crystal  symmetry  method  flatness of the equilibrium crystal habit  elongation of the equilibrium morphology
monoclinic Sn2Cd2As3N  C2, monoclinic  r²SCAN  1.023  1.07